DFT results

Mg2InSbN4 (space group Pmn21) by r2SCAN meta-GGA => phonon thermal conductivity κph in the direction where it is highest, from the Boltzmann equation with r2SCAN at 300 K 61.15 W m⁻¹ K⁻¹
Co4TbB (space group P6/mmm) by Meep, on r2SCAN => wire-grid PER at 248 nm 23.5 dB, wire-grid transmission for the passed polarisation at 248 nm 44 %
Rh3Te2 (space group Cmcm) by r2SCAN meta-GGA => ratio of the second-largest to the largest principal plasma energy 0.65, solar-weighted absorptance of a planar surface 41 %, daylight transmittance at a film thickness of 10 nm 23 %, plasmonic quality factor −ε1/ε2 at 633 nm 0.01, reflectance at 633 nm 54 %, reflectivity difference ΔR between polarisations at λ = 633 nm 10 points
Al16Ni3Sc4 (space group P4/mmm), (101) surface, treated as non-magnetic by r2SCAN meta-GGA => surface energy 1.6 J/m2
W2Ca2SrBa3O12 (space group Pm) by the Bethe-Salpeter equation for an X-ray absorption spectrum (on r2SCAN's bands) (remark: at one of O's 8 sites) => σ_abs at the first O K-edge XAS peak (BSE) 1.68 Mb
Ir2LaO6 (space group P-31m), (10-12) surface by r2SCAN meta-GGA (remark: perhaps lowered by a distortion) => surface energy 1.2 J/m2
HfSrLi2F8 (space group I-4), treated as non-magnetic by r2SCAN+U => density 4.94 g/cm3
In5AgLa (space group P4/mmm), (100) surface by r2SCAN+rVV10 => surface energy 0.8 J/m2
La4GeSbTe2 (space group P2/m) by r2SCAN+rVV10 => enthalpy of formation -1.6 eV per atom
Mn4ZrSi2 (space group P42/mnm) by r2SCAN meta-GGA => atomic volume 14 Å3/atom
HfCu2Ca2S5 (space group C2/m) by r2SCAN meta-GGA => atomic volume 19 Å3/atom
Ga4V2O9 (space group C2/m) by r2SCAN+U => shear modulus μ 58 GPa, Young's modulus 156 GPa